According to RPBE//rev-vdW-DF2, the reaction 31 NiCp(NO)(g) + 31 SiHCl3(g) + 105 H2(g) → Ni31Si12(s) + 31 CpH(g) + 19 SiCl2(g) + 55 HCl(g) + 31 NH3(g) + 31 H2O(g) (remark: this method missed its lab check, putting depositions too far uphill) has an electronic reaction energy of -51.08 eV, a reaction free energy with each gas at 1 bar (200 °C) of -47.77 eV, a reaction free energy with each gas at 1 bar (300 °C) of -50.12 eV and a reaction free energy with each gas at 1 bar (400 °C) of -52.14 eV.

At the r²SCAN+rVV10//rev-vdW-DF2 level, the reaction Ni(dmap)2(g) + 3 SiH2Cl2(g) → NiSi(s) + Hdmap(g) + CH3N(CH3)CH2C(CH3)O(g) + 2 SiHCl3(g) + 2 H2(g) (Hdmap: 1-dimethylamino-2-propanol, dmap: 1-dimethylamino-2-propoxide) (remark: this method missed its lab check, putting depositions too far uphill) shows an electronic reaction energy of -0.86 eV, a reaction free energy with each gas at 1 bar (200 °C) of -2.54 eV, a reaction free energy with each gas at 1 bar (300 °C) of -2.85 eV and a reaction free energy with each gas at 1 bar (400 °C) of -3.17 eV.

According to r²SCAN+rVV10//rev-vdW-DF2, the overall reaction NiCl2(g) + (1/4) Si2H6(g) → Ni(s) + (1/2) SiCl4(g) + (3/4) H2(g) (remark: this method missed its lab check, putting depositions too far uphill) has an electronic reaction energy of -2.77 eV, a reaction free energy with each gas at 1 bar (200 °C) of -2.48 eV, a reaction free energy with each gas at 1 bar (300 °C) of -2.42 eV and a reaction free energy with each gas at 1 bar (400 °C) of -2.36 eV.

According to optB88-vdW//rev-vdW-DF2, the net deposition reaction WCl5 (g) + 5⁄2 SiH4 (g) -> W (s) + 5⁄2 SiCl2 (g) + 5 H2 (g) (remark: this method missed its lab check, putting depositions too far uphill) has an electronic reaction energy of 0.44 eV, a reaction free energy with each gas at 1 bar (200 °C) of -2.26 eV, a reaction free energy with each gas at 1 bar (300 °C) of -2.76 eV and a reaction free energy with each gas at 1 bar (400 °C) of -3.27 eV.

According to r²SCAN+rVV10//rev-vdW-DF2, the reaction ScCp3(g) + 1/2 Si3H8(g) → ScSi(s) + 1/2 cyclo[CH(SiH3)CHCHCHCH](g) + 5/2 CpH(g) (remark: this method missed its lab check, putting depositions too far uphill) has an electronic reaction energy of 1.59 eV, a reaction free energy with each gas at 1 bar (200 °C) of 0.55 eV, a reaction free energy with each gas at 1 bar (300 °C) of 0.32 eV and a reaction free energy with each gas at 1 bar (400 °C) of 0.11 eV.

According to r²SCAN+rVV10//rev-vdW-DF2, the reaction TiF4(g) + 8 SiH2I2(g) → TiSi2(s) + 4 SiI4(g) + 2 SiF2(g) + 8 H2(g) (remark: this method missed its lab check, putting depositions too far uphill) has an electronic reaction energy of 2.41 eV, a reaction free energy with each gas at 1 bar (200 °C) of 0.01 eV, a reaction free energy with each gas at 1 bar (300 °C) of -0.42 eV and a reaction free energy with each gas at 1 bar (400 °C) of -0.87 eV.

At the rev-vdW-DF2 level, the reaction Ir(EtCp)(chd)(g) → Ir(s) + cyclo[C(CHCH3)CHCHCHCH](g) + C6H6(g) + 3/2 H2(g) (chd: 1,3-cyclohexadiene) (remark: this method missed its lab check, putting depositions too far uphill) shows an electronic reaction energy of 0.45 eV, a reaction free energy with each gas at 1 bar (200 °C) of -1.71 eV, a reaction free energy with each gas at 1 bar (300 °C) of -2.08 eV and a reaction free energy with each gas at 1 bar (400 °C) of -2.46 eV.

According to rev-vdW-DF2, the reaction 1/2 ZrSi2(s) + SiH2Cl2(g) → 2 Si(s) + 1/2 ZrCl4(g) + H2(g) (remark: this method missed its lab check, putting depositions too far uphill) has an electronic reaction energy of -0.41 eV, a reaction free energy with each gas at 1 bar (200 °C) of -0.66 eV, a reaction free energy with each gas at 1 bar (300 °C) of -0.70 eV and a reaction free energy with each gas at 1 bar (400 °C) of -0.75 eV.